Simulation summary

- Mg2PbHg4Te7 [R3m]: TASK calculated E_gap 0.5 eV
- Zr6FeSb2 [P-62m]: HISS calculated E_gap 0.0 eV
- Mg3HgZnTe5 [R3m]: vdW-DF-C09 calculated E_gap 0.9 eV
- RhCo7 [P-6m2], (11-20) plane strained biaxially by -1.2%: HSE06 calculated E_gap 0.0 eV
- AuRhSe2 [P63/mmc]: LC-ωPBE calculated E_gap 5.1 eV
- Ga2AlN2P [P63mc]: HSEsol calculated E_gap 0.0 eV
- HfTiZn4Al6 [I-42m]: HSE06 calculated E_gap 0.0 eV
- MoOBr4 [I4]: rev-vdW-DF2 calculated E_gap 0.5 eV
- CaWMnP2 [I-4m2], +2% [100] uniaxial strain: PBEsol+DMFT calculated E_gap 0.0 eV
- Hg4S2SeTe [P3m1]: HSE06+D3(BJ) calculated E_gap 0.0 eV
- CoPtGeSi [Pmc21], +3.6% [001]/[100] shear strain: HSE06 calculated E_gap 0.0 eV
- Se2S [P1], (001) plane strained biaxially by -3.6%: N12-SX calculated E_gap 2.4 eV
- TiPdGe [P-62m], -1% [1-100] uniaxial strain: HSE06 calculated E_gap 0.0 eV
- α-B2O3 [P3121], starting from the P3121 structure: BLYP calculated E_gap 6.6 eV; vs observed: band gap 9.0 eV (α, hexagonal)
- B6PBi3Sb2 [P3m1], +0.8% [1-100] uniaxial strain: HSE06 calculated E_gap 0.5 eV
- Pd5Al2 [C2/c]: r²SCAN calculated E_gap 0.0 eV